Crystal	Space group	Functional	Energy of mixing from TiO2 and SnO2 in the I41/amd structure [meV/atom]
orthorhombic Ti₃SnO₈	C222, no. 21	LDA	24.66